Simulation summary

## theta-tantalum nitride, Ta-site Cd, 1 out of 18
HSE results
substitution energy: 6.24 eV

## La2PdAs [Cmcm], (001) surface, 6.5 Å film
r²SCAN results
work function: 2.92 eV

## tetragonal RhCaP [I4₁md]
r²SCAN results
density of states within about 0.2 eV of the Fermi level: 0.432 states/eV per atom

## tetragonal BiZrHf (110) surface [I4mm], 10.6 Å thin film
GGA-PBEsol results
work function: 3.84 eV

## tetragonal Ge₄SiC [I4̄m2], Ge-site Sb (next to 2 C and 2 Ge), 1 out of 20
r²SCAN results
density of states within about 0.4 eV of the Fermi level: 0.122 states/eV per atom

## NiAs-type niobium monosulfide, S-site Te, 1 out of 18
rev-vdW-DF2 results
density of states within about 0.4 eV of the Fermi level: 0.636 states/eV per atom

## tetragonal PtMg₂SrSi (100) surface [I4mm], 4.4 Å thin film
GGA-PBEsol results
calculated band gap: 0.00 eV

## triclinic Ge₈S₃Se₅ [P1], neutral S on the Se site (site 3 of 4), 32 atoms per supercell, pure elements as reference
r²SCAN results
remark: doubtful: it includes the strain energy of another functional's geometry
formation energy: -0.18 eV

## tetragonal SnAuPd [I4mm]
r²SCAN+SOC results
density of states within about 0.2 eV of the Fermi level: 0.358 states/eV per atom
mean Fermi velocity: 9.248 10⁵ m/s

## orthorhombic Rb₂IBrF₂ [Cmcm]
r²SCAN results
formation energy: -2.03 eV per atom

## cubic BaSnO3 [Pm-3m], Cr substituting for Sn, 1 in 8
B3PW91 results
remark: doubtful
calculated widest gap near the Fermi level: 2.493 eV
expt.: undoped BaSnO3 (perovskite, Pm-3m): band gap 3.1 eV

## Co5Ni4Cu2Ag [Cm]
GGA-PBEsol results
mean distance from Cu to its 12 nearest neighbours: 2.496 Å
mean distance from Ag to its 12 nearest neighbours: 2.585 Å

## trigonal In₃N₂P [P3m1], neutral P vacancy (site 1 of 2), simulation box of 36 atoms
HSE12s results
density of states within about 0.4 eV of the Fermi level: 0.073 states/eV per atom

## rhombohedral ZnCo₃ [R3̄m]
GGA-PBEsol results
density of states within about 0.2 eV of the Fermi level: 1.030 states/eV per atom
mean Fermi velocity: 2.851 10⁵ m/s
spin polarisation near the Fermi level: -59.97 %
shear modulus (Hill average): 79.54 GPa
Young's modulus (Hill average): 210.4 GPa
elastic constant C11: 346.7 GPa

## MgBe2Se3 [Cc], (010) surface, 11.5 Å film
PET-MAD-S 1.6 (machine-learned potential) results
surface energy: 0.53 J/m²

## 3R delafossite CuYO₂, O-site As, 1 out of 14
GGA-PBEsol results
calculated widest gap near the Fermi level: 1.477 eV
calculated gap between filled and empty levels: 0.000 eV
expt.: undoped CuYO2 (phase not stated): optical gap 3.5 eV

## LaScSn6 [P4/mmm], neutral Sc-on-Sn antisite (next to 4 Sc and 8 Sn), 32-atom cell
GGA-PBEsol results
density of states within about 0.4 eV of the Fermi level: 0.581 states/eV per atom

## rhombohedral ZnAu₂Mg₄ [R3̄m], neutral Au vacancy, 28 atoms per supercell, pure elements as reference
GGA-PBEsol results
formation energy: 2.00 eV

## monoclinic VTi₂HfO₈ [Cm], neutral O vacancy (site 8 of 8), 36 atoms per supercell, pure elements as reference
GGA-PBEsol results
formation energy: 3.92 eV

## monoclinic TiHf₅N₆ [P2/m], neutral Ti on the Hf site (site 3 of 3), simulation box of 24 atoms
rev-vdW-DF2 results
density of states within about 0.4 eV of the Fermi level: 0.349 states/eV per atom

## monoclinic ZnHg₄Cd₂Te₇ [Cm], Te-site I (site 4 of 7), 1 out of 21
HSE results
remark: doubtful
substitution energy: 0.90 eV

## monoclinic ZnBeS₂ (112̄0) surface [Cm], 5.4 Å thin film
r²SCAN results
electron affinity: 3.65 eV

## cubic InAuNi₄ [F4̄3m], neutral Ni on the In site, 24 atoms per supercell, pure elements as reference
GGA-PBEsol results
remark: not the ground state; doubtful
formation energy: 1.07 eV

## tetragonal InZn₃Ca₄ [I4/mmm]
PET-OMat-S (machine-learned potential) results
bulk modulus: 32 GPa